Simulation summary

r2SCAN+rVV10 predicts that triclinic Mo2Ag2O7 has a static k value of 16. Measurements on it find a static permittivity of 13.3 (ceramic, microwave, sintered at 460 C).
r2SCAN+D3 predicts that chalcostibite CuSbS2 [#62] has a static k value of 23. Experimentally, it has a static permittivity of 100 (295 K, at 10 GHz, along chain axis).